Computed values

Q: What does PBEsol give for the GdO₂(010) surface [C2/m] (t_film = 3.9 Å)?
A: The maximum spin magnetic moment on a single atom is 6.792 μB.

Task: estimate the HSE06 result for a 2D sheet of VMo₂Se₆ [Cm] (2L).
Answer: maximum spin magnetic moment on a single atom 1.331 μB

Task: estimate the EV93 result for P substituting for Te in Sr2OTe [P4/nmm] (1 in 8) (remark: doubtful: differences from other cells or methods may come from unequal k-meshes, smearings or other settings).
Answer: maximum spin magnetic moment on a single atom 0.300 μB

Q: What does r2SCAN give for an iridium-on-tantalum substitution in orthorhombic TaLaO₄ (1 of 4 replaced) (remark: doubtful: two programs disagree under PBEsol)?
A: The maximum spin magnetic moment on a single atom is 0.904 μB.

Q: What does HSEsol give for the VZnO₃(010) surface [Cmcm] (t_film = 5.1 Å)?
A: The maximum spin magnetic moment on a single atom is 0.757 μB.

Q: What does LDA give for SnMnY₂O₆ [R3]?
A: The maximum spin magnetic moment on a single atom is 4.707 μB.

Task: estimate the HSE06 result for the (110) surface of Mn2Ag2AlS6 [C2/m] (9.7 Å film).
Answer: maximum spin magnetic moment on a single atom 3.662 μB

Task: estimate the HSE06 result for CmO₂ [Fm-3m].
Answer: maximum spin magnetic moment on a single atom 5.816 μB